{"formula": "L12 MnPt3", "sg": "Pm-3m", "xc": "MS1", "density of states within about 0.4 eV of the Fermi level [states/eV per atom]": 0.709, "spin polarisation near the Fermi level [%]": 21.50, "largest spin moment on one atom [μB]": 3.990, "measured": "ordered moment 3.64 μB (Cu3Au type, for Mn)"}
{"formula": "NbMoWPt2Si6", "sg": "Cm", "xc": "PBEsol", "bulk modulus [GPa]": 202}
{"formula": "americium(II) iodide", "sg": "P21/c", "case": "(001) face, thickness t = 7.6 Å", "xc": "PBEsol+U", "magnetic moment [μB per atom]": 2.33}
{"formula": "Bi3InS6", "sg": "Cm", "case": "Zn substituting for Bi (site 3 of 3), 1 in 9", "xc": "MS0", "remark": "doubtful: the moment doesn't fit the electron count, so bands are partly filled on this k-mesh", "net spin moment of the cell [μB]": 0.655, "largest spin moment on one atom [μB]": 0.066}
{"formula": "CaMgPt2Al", "case": "(100) thin film, ~10 Å thick, outermost Al replaced by Zn", "xc": "PBEsol", "work function [eV]": 3.70}
{"formula": "Mn4PAs3", "sg": "Pm", "xc": "r2SCAN", "remark": "doubtful", "density of states within about 0.4 eV of the Fermi level [states/eV per atom]": 0.424, "spin polarisation near the Fermi level [%]": 9.88, "largest spin moment on one atom [μB]": 3.762}
{"formula": "TiMn2S6", "sg": "C2/m", "case": "atomically thin sheet, 2 monolayers", "xc": "HSE06", "magnetic moment [μB per atom]": 0.67}
{"formula": "Ta2Ag", "sg": "P-1", "xc": "PBEsol", "remark": "doubtful: it relaxed to a cell whose proportions differ from the given one's by over 8%", "theoretical band gap [eV]": 0.00}